Simulation summary

[PBEsol ΔSCF on r2SCAN+rVV10 geometries] clean (111) surface of rhodium, surface Rh atom (bonded to 9 Rh, and to Si of the adsorbate; 0.1 Å above the adsorbate-free surface's top heavy atom) beside reacted SiH3 (split into SiH (on Rh) and 2 × H (on Rh)), at a coverage of 1.01/nm² (remark: its lab check passed, but had no case like this; other products may be lower): core-level Rh 3d5/2 binding energy (from the Fermi level, calibrated to one measured line) = 306.93 eV, core-level Rh 3d5/2 binding-energy shift (relative to the substrate's own line) = -0.28 eV